Hf2Ti3Al2C3 (R-3m), substitutional scandium impurity at the titanium site (3-fold site), 1 in 12
functional: PBEsol
substitution energy: 0.5 eV

Nb2Tl5S4Br9 (C2/m), substitutional lead impurity at the thallium site (6-fold site), 1 in 10
functional: PBEsol
substitution energy: 1.0 eV

CrGaAl2 (I4/mmm), substitutional cobalt impurity at the chromium site, 1 in 8
functional: r2SCAN+rVV10
remark: doubtful: it includes the strain energy of another functional's geometry
substitution energy: 0.4 eV

δ-Pd2Al3 (P-3m1), Ag substituting for Pd, 1 in 18
functional: rVV10
remark: doubtful: it includes the strain energy of another functional's geometry
substitution energy: 1.7 eV